Formula, Case, Functional, Remark, Result
H diffusion along the coincidence interface of Ru(0001) with Ti(0001), "16:13 coincidence cell, rotation angle 13.9°, Ti strained by 2.2% and 2.2%", RPBE, "the same calculation in r2SCAN missed its lab check; an idealized interface; metastable, as the host can rebuild around the defect", energy of H in the substitutional position above its ground-state configuration there 2.01 eV
H diffusion along the (11-21)[1-100] symmetric tilt grain boundary in hcp Ru, -, RPBE, the same calculation in r2SCAN missed its lab check, "energy of H in the substitutional position above its ground-state configuration there 1.40 eV; relative energy of interstitial H, referenced to the most stable H state there 0.00 eV"